Pd on Te's site in free-standing monolayer 2H-MoTe2 by r2SCAN+rVV10 (remark: a lower bound, as the guest's own compounds aren't counted; not checked against measurements) -> formation energy of the neutral defect, Mo-rich, relative to face-centred cubic Pd 1.93 eV, formation energy of the neutral defect, Te-rich, relative to face-centred cubic Pd 2.26 eV
Cl_N in free-standing monolayer β-ZrNCl by r2SCAN+rVV10 (remark: depends on the cell's size; a carrier spreads over the cell; the same atoms are lower as another defect; not checked against measurements) -> formation energy when neutral (from Cl2 gas and N2 gas) 3.48 eV
substitutional C on the Se site in a freestanding puckered GeSe monolayer by HSE06 (remark: not checked against measurements) -> formation energy when neutral (from graphite and solid Se) 4.04 eV
Ag on Pd's site beside a vacancy of Se in free-standing monolayer PdSe2 (pentagonal) by rev-vdW-DF2 (remark: a lower bound, as the guest's own compounds aren't counted; not checked against measurements) -> formation energy of the neutral defect, Se-rich, relative to face-centred cubic Ag 2.10 eV, formation energy of the neutral defect, Pd-rich, relative to face-centred cubic Ag 2.29 eV
W on Se's site in free-standing monolayer WSe2 (2H) under 2% biaxial compression by HSE06 (remark: the same atoms are lower as another defect; not checked against measurements) -> formation energy when neutral (from bcc W and solid Se) 6.25 eV, formation energy in charge state 0 with the chemical potentials at the W-rich limit 5.30 eV, formation energy in charge state 0 with the chemical potentials at the Se-rich limit 8.16 eV
an adatom of Au on free-standing monolayer 1T-ZrSe2 by r2SCAN+rVV10 (remark: not checked against measurements) -> neutral defect formation energy referenced to fcc Au 1.80 eV
an adatom of O on free-standing monolayer BiOCl by HSE06 (remark: the same atoms are lower as another defect; not checked against measurements) -> E$_{form}$ (neutral, from O$_2$ gas) 2.47 eV
free-standing 2H-MoS$_2$ monolayer with Au at the S site by HSE06 (remark: a lower bound, as the guest's own compounds aren't counted; not checked against measurements) -> formation energy of the neutral defect, Mo-rich, relative to face-centred cubic Au 1.90 eV, formation energy of the neutral defect, S-rich, relative to face-centred cubic Au 3.36 eV
Cd_Ga point defect in suspended monolayer GaSe by r2SCAN+rVV10 (remark: not checked against measurements) -> formation energy when neutral (from hcp Cd and solid Ga) 1.25 eV
H_S point defect in suspended monolayer GaS by rev-vdW-DF2 (remark: a lower bound, as the guest's own compounds aren't counted; not checked against measurements) -> formation energy of the neutral defect under Ga-rich conditions, with μ_H referenced to H$_2$ gas 1.82 eV, formation energy of the neutral defect under S-rich conditions, with μ_H referenced to H$_2$ gas 3.10 eV
H substitutional at the Se site of freestanding single-layer 1T-SnSe$_2$ by HSE06 (remark: depends on the cell's size; not checked against measurements) -> formation energy for charge state q = 0, with μ_Se from solid Se and the other species referenced to H$_2$ gas 1.72 eV
P substitutional at the S site of freestanding single-layer 1T-SnS$_2$ by HSE06 (remark: a lower bound, as the guest's own compounds aren't counted; not checked against measurements) -> ΔH$_f$ of the neutral defect, Sn-rich, P referenced to black P 1.67 eV, ΔH$_f$ of the neutral defect, S-rich, P referenced to black P 2.35 eV
free-standing 2H-WS$_2$ monolayer with Ge at the S site by HSE06 (remark: not checked against measurements) -> formation energy when neutral (from diamond-structure Ge and α-S) 3.78 eV
(CO)_Se in free-standing monolayer InSe by HSE06 (remark: the same atoms are lower as another defect; not checked against measurements) -> formation energy when neutral (from graphite, O2 gas and solid Se) 2.05 eV
W on Hf's site in free-standing monolayer 1T-HfSe2 by HSE06 (remark: not checked against measurements) -> formation energy when neutral (from bcc W and hcp Hf) 4.37 eV
Pt atom at an interstitial site inside a suspended 1T-PtSe$_2$ monolayer by r2SCAN+rVV10 (remark: the same atoms are lower as another defect; not checked against measurements) -> neutral defect formation energy referenced to fcc Pt 2.94 eV, formation energy in charge state 0 with the chemical potentials at the Pt-rich limit 2.94 eV, formation energy in charge state 0 with the chemical potentials at the Se-rich limit 4.00 eV
F on Se's site in free-standing monolayer MoSSe (Janus 2H) by HSE06 (remark: not checked against measurements) -> formation energy for charge state q = 0, with μ_Se from solid Se and the other species referenced to F$_2$ gas -0.71 eV
Re on Mo's site in free-standing monolayer 2H-MoSe2 by rev-vdW-DF2 (remark: not checked against measurements) -> neutral defect formation energy referenced to hcp Re and bcc Mo 1.85 eV
Re_Ti point defect in suspended monolayer TiS$_3$ by rev-vdW-DF2 (remark: depends on the cell's size; a lower bound, as the guest's own compounds aren't counted; not checked against measurements) -> formation energy E$_f$ of the neutral defect in the Ti-rich limit, relative to hcp Re 3.55 eV, formation energy E$_f$ of the neutral defect in the S-rich limit, relative to hcp Re -0.61 eV
an adatom of B on free-standing monolayer h-BN by rev-vdW-DF2 (remark: not checked against measurements) -> formation enthalpy of the neutral defect relative to α-B 5.51 eV, formation energy in charge state 0 with the chemical potentials at the B-rich limit 5.51 eV, formation energy in charge state 0 with the chemical potentials at the N-rich limit 8.06 eV
W on an outer site of N in free-standing monolayer WSi2N4 by r2SCAN+rVV10 (remark: not checked against measurements) -> formation energy when neutral (from bcc W and N2 gas) 9.11 eV
chlorine adatom on a single layer of MoSi$_2$N$_4$ in vacuum, with no substrate by rev-vdW-DF2 (remark: not checked against measurements) -> E$_{form}$ (neutral, from Cl$_2$ gas) -0.17 eV
S_ads on free-standing monolayer puckered SnS by rev-vdW-DF2 (remark: not checked against measurements) -> formation enthalpy of the neutral defect relative to α-S 0.50 eV, formation energy in charge state 0 with the chemical potentials at the Sn-rich limit 1.34 eV, formation energy in charge state 0 with the chemical potentials at the S-rich limit 0.50 eV